1. thermal atomic layer deposition of Rh on Rh(111) from RhH(CO)₄ and N₂O, with RhH(CO)₄ dosed first, doses: 10 Pa for 2 s then 100 Pa for 10 s, with 5 s purges: a mean-field microkinetic model on rev-vdW-DF2 (worse than guessing on published processes) (remark: this model missed its lab check; the model has no sink for the precursor's carbon, so any that stays limits growth; unlimited, CVD-like growth from an endless supply of gas) net Rh deposition per ALD cycle at 100 °C 8.4 atoms/nm², net Rh deposition per ALD cycle at 200 °C 5200 atoms/nm², net Rh deposition per ALD cycle at 300 °C 150000 atoms/nm², net Rh deposition per ALD cycle at 400 °C 140000 atoms/nm²